Computed values

Compound; Symmetry; System; Theory; Result; measured
SbSI (antimony sulfide iodide); #12; gap: own, wavelength: 589, thickness: 500; r²SCAN+D4; "computed absorption onset relative to the band gap 0.22 eV; computed Kane energy E_P of the lowest direct interband transition 2.35 eV; difference in optical absorption threshold between polarizations 0.20 eV; optical absorption coefficient α at 589 nm 5.60 per μm; theoretical maximum solar cell efficiency for a film 500 nm thick 21.5 %; refractive index at 589 nm 4.11"; SbSI (phase not stated): refractive index 2.7 (single crystal, least principal value, typical value)
PbCdS2; #166; -; DFT (r2SCAN); "D_calc 6.82 g cm⁻³; decomposition energy (negative if stable) 56 meV/atom"; -
Ba(OH)F; #31; -; hybrid DFT (HSE06); computed VBM–CBM gap 6.11 eV; -
Sc4OsCl4; #15; -; DFT (r2SCAN); formation energy from the elements -1.70 eV atom⁻¹; -
Cs2IBrF2; #107; -; hybrid DFT (HSE06); computed smallest direct gap 3.34 eV; -
Nb2Pd3Se8; #55; -; hybrid DFT (HSE06); formation energy from the elements -0.77 eV atom⁻¹; -
Zn2GeSe4; #121; -; r²SCAN+rVV10; average volume per atom 24.0 Å³ per atom; -
Th3Ti2N6; I4/mmm; -; DFT (PBEsol); net magnetic moment μ 0.00 μB per atom; -
Na3Pt7B2; #166; -; DFT (r2SCAN); average volume per atom 16.0 Å³ per atom; -
ScGaO3; R3m; -; DFT (r2SCAN); net magnetic moment μ 0.00 μB per atom; -
Li3B2; #141; -; DFT (PBEsol); average volume per atom 12.3 Å³ per atom; -
NaCl-type strontia; -; -; DFT (r2SCAN); "electron DOS mass 1.21 m_0; m*_e along the lightest axis 0.52 m_0; maximum directional electron effective mass 0.52 m_0; vertical energy gap from the conduction band edge to the next band up 4.69 eV; m*_DOS,h 4.85 m_0; minimum eigenvalue of the hole effective-mass tensor 1.41 m_0"; electron mass 0.77 m_e (polaron, Hall mobility)